| Compound | Symmetry | System | Theory | Remark | Volume [Å³/atom] |
|---|---|---|---|---|---|
| Cu4SnTe4 | I-42m | - | PBEsol | - | 23.9 |
| silver cadmium iodide (Ag$_2$CdI$_4$) | P$\bar{4}$2m | - | optB88-vdW | - | 38.7 |
| Mg$_3$Co$_2$Cu | Cmmm | - | HSE06 | - | 13.9 |
| Ti3Ir2Pt | P4/mmm | -2.4% biaxial strain in the (001) plane | PBEsol | - | 14.4 |
| Ba$_2$GdSbO$_6$ double perovskite | - | - | r²SCAN | - | 15.3 |
| Au$_3$SbSeTe$_3$ | R3m | - | LDA | - | 24.5 |
| CaTl$_2$Br$_4$ | C2/m | - | SevenNet-l3i5 (machine-learned potential) | - | 36.0 |
| BiSbSe$_3$ | P2$_1$/m | - | r²SCAN | - | 30.8 |
| Au7Co | Fm-3m | - | HISS | not the ground state | 17.1 |
| Au$_2$HgSiS$_3$Se | Cm | - | PBEsol | doubtful: it relaxed to a cell whose proportions differ from the given one's by over 8% | 22.1 |
| TiRh$_2$Al$_3$ | P4/mmm | - | MS-PBEl | - | 14.3 |
| Ca$_2$Mg$_3$Zn | R$\bar{3}$m | - | PET-OMAD-S (machine-learned potential) | - | 25.3 |
| Ta$_2$CoAl$_3$ | R$\bar{3}$m | at p = 5 GPa | BEEF-vdW | - | 14.4 |
| Hf$_3$Co$_4$Zn | R$\bar{3}$m | - | r2SCAN+rVV10 | - | 14.5 |
| SrLaPd$_6$Au$_4$ | Immm | - | PBEsol | - | 19.0 |
| PbGe$_3$ | R$\bar{3}$m | - | HSEsol | - | 26.4 |